{"compound": "L10 CoNi", "method": "DFT (r2SCAN)", "net magnetic moment μ [μB per atom]": 1.27, "experiment": "CoNi (Fm-3m): saturation moment per atom 1.2 μB (extrapolated to 0 K and infinite field, magnetic induction)"}
{"compound": "CdMn3Te4", "space_group": "P-3m1", "system": "at 6 GPa", "method": "DFT (PBE)", "net magnetic moment μ [μB per atom]": 0.58}
{"compound": "Sb2TaOsO8", "space_group": "I-4", "method": "DFT (r2SCAN)", "net magnetic moment μ [μB per atom]": 0.08}
{"compound": "Fe4Ni", "space_group": "I4/mmm", "method": "DFT (PBEsol)", "net magnetic moment μ [μB per atom]": 2.16, "experiment": "Fe0.8Ni0.2 (alloy): saturation moment per atom 2.22 μB"}
{"compound": "CoF6Y", "space_group": "P42/mcm", "method": "PBE+U", "net magnetic moment μ [μB per atom]": 0.50}
{"compound": "C1b MnNiSb", "system": "at 15 GPa", "method": "DFT (PBEsol)", "net magnetic moment μ [μB per atom]": 1.32, "experiment": "MnNiSb (C1b, F-43m) at ambient pressure: saturation moment per atom 1.34 μB"}
{"compound": "MnFePd6", "space_group": "P4/mmm", "method": "WC", "net magnetic moment μ [μB per atom]": 1.08}
{"compound": "Co6Ge6Li", "space_group": "P6/mmm", "method": "DFT (PBE)", "net magnetic moment μ [μB per atom]": 0.00}
{"compound": "Fe5Ni", "space_group": "Cmmm", "system": "+1.5% biaxial strain in the (001) plane", "method": "DFT (PBE)", "net magnetic moment μ [μB per atom]": 2.31}
{"compound": "CoCuMnPb", "space_group": "F-43m", "method": "DFT (r2SCAN)", "net magnetic moment μ [μB per atom]": 1.40}
{"compound": "Cs2BaTiS4", "space_group": "P-3m1", "method": "DFT (PBE)", "net magnetic moment μ [μB per atom]": 0.08}
{"compound": "AlO6Pr2Ti", "space_group": "R-3", "system": "-1% uniaxial strain along [0001]", "method": "DFT (r2SCAN)", "net magnetic moment μ [μB per atom]": 0.50}
{"compound": "ScCr4Sb2", "space_group": "P42nm", "method": "DFT (PBE)", "net magnetic moment μ [μB per atom]": 0.00}
{"compound": "Bi2FeLaO6", "space_group": "R3", "system": "at 20 GPa", "method": "DFT (LDA)", "net magnetic moment μ [μB per atom]": 0.50}
{"compound": "LiMnS2", "space_group": "R-3m", "system": "-2.25% biaxial strain in the (10-10) plane, other dimensions held", "method": "DFT (PBE)", "remark": "not the ground state", "net magnetic moment μ [μB per atom]": 0.98}
{"compound": "MnNa8P4", "space_group": "Fd-3m", "method": "DFT (PBE)", "net magnetic moment μ [μB per atom]": 0.00}
{"compound": "Cs2CuF6", "space_group": "Fm-3m", "system": "-1.5% biaxial strain in the (001) plane", "method": "rSCAN", "net magnetic moment μ [μB per atom]": 0.11}
{"compound": "K2Ta4Cr2O13", "space_group": "C2/m", "method": "DFT (r2SCAN)", "net magnetic moment μ [μB per atom]": 0.38}
{"compound": "CuO3Zn2", "space_group": "I-4m2", "method": "DFT (PBE)", "net magnetic moment μ [μB per atom]": 0.00}
{"compound": "Co2FePt", "space_group": "P2/m", "system": "+2.25% shear strain between [010] and [100]", "method": "DFT (LDA)", "net magnetic moment μ [μB per atom]": 1.54}
{"compound": "MnSb2V", "space_group": "P-3m1", "method": "DFT (r2SCAN)", "net magnetic moment μ [μB per atom]": 1.33}
{"compound": "D022 VPd3", "space_group": "I4/mmm", "method": "DFT (LDA)", "remark": "not the ground state", "net magnetic moment μ [μB per atom]": 0.06}
{"compound": "Ba3TaTi2O9", "space_group": "P4/mmm", "method": "DFT (PBEsol)", "net magnetic moment μ [μB per atom]": 0.02}
{"compound": "CrO8V3", "space_group": "Cmmm", "system": "+1.5% biaxial strain in the (001) plane", "method": "DFT (PBEsol)", "net magnetic moment μ [μB per atom]": 0.40}